| Crystal | Symmetry | Theory | Magnetic moment per atom [μB/atom] |
|---|---|---|---|
| CdBi$_2$O | P2/m, monoclinic | DFT-r2SCAN | 0.00 |
| Pd5CuHg3 | C2/m | DFT-r2SCAN | 0.00 |
| Rb2CuOsO6 | I4/mmm | r2SCAN+U | 0.00 |
| CaIn$_2$O$_4$ | Fd$\bar{3}$m, cubic | r2SCANh | 0.00 |
| ordered Li$_2$MgGa$_{0.5}$Al$_{0.5}$ | P$\bar{4}$m2, tetragonal | DFT-r2SCAN | 0.00 |
| Ag$_6$SF$_2$ | P$\bar{3}$1m, trigonal | DFT-r2SCAN | 0.00 |
| Ca2Cu3Zn8Al6 | Cmcm | DFT-r2SCAN | 0.00 |
| Bi$_7$Te | R$\bar{3}$m, rhombohedral | r2SCAN+rVV10 | 0.00 |